Simulation summary

compound & case & theory & remark & result \\
\hline
a free-standing (100) film of 6 cation layers cut from antipolar orthorhombic (Pbca) Hf0.5Zr0.5O2 & indexed on a 10.0 × 5.2 × 5.1 Å cell, Hf and Zr in alternate planes, with 1 × (O replaced by NH) on each face per 27 Å² cell & r²SCAN+rVV10 & not checked against measurements; the bare film is only metastable & ΔE$_{rxn}$ of the bare slab with NH$_{3}$, evolving H$_{2}$O, per O exchanged for NH (negative if exothermic) 1.184 eV \\
free-standing (011) slab of polar orthorhombic (Pca21) HfO$_{2}$ with 8 cation layers & polar axis along c, 1×2 cell, F⁻ adsorption on the positive face and F-for-O substitution on the negative face, 1 of each per 74 Å² cell & r²SCAN on r²SCAN+rVV10 geometries & not checked against measurements; includes the effect of the field from its faces' net charge; the bare film is only metastable & energy change ΔE on adding charges to the faces of the bare film by uptake of HF and loss of H$_{2}$O (per pair, negative when favoured) -4.725 eV \\
slab model of the antipolar orthorhombic Pbca ZrO$_{2}$ (010) surface (free-standing, 6 cation layers) & hkl in the 10.1 × 5.3 × 5.1 Å cell setting, O → 2 F substitution at a coverage of 2 per 51 Å² on each surface & PBEsol on r²SCAN+rVV10 geometries & not checked against measurements; the bare film is only metastable & energy of the exchange reaction between the bare film and HF, evolving H$_{2}$O, per O replaced by 2 F (negative if exothermic) -2.599 eV \\